missing O atom with S added, near the boundary of amorphous Al2O3 on amorphous InGa3Zn2O8, depth in a-Al2O3 = 0.7 Å, relative to interface 1 by HISS (remark: one site in one model; includes a wider rearrangement of the stack; an unsure charge correction; its depth differs with its charge; the same calculation in HSE06 missed its lab check) => E(+4/+3) − EV, with EV of amorphous InGa3Zn2O8 1.32 eV, E(+3/+2) − EV, with EV of amorphous InGa3Zn2O8 1.68 eV
interstitial H near the interface of amorphous HfO2 on amorphous InGa3Zn2O8, 0.9 Å into the amorphous InGa3Zn2O8 from interface 1, bonded to 1 O at charge +1, bonded to 1 O at charge -1 by HISS (remark: one site in one model; one charge is only metastable; the glass itself may hold the carrier; includes a wider rearrangement of the stack; the H stays a proton, with its electrons on the stack's own atoms; the same calculation in HSE06 missed its lab check) => E(+1/-1) − EV, with EV of amorphous InGa3Zn2O8 4.69 eV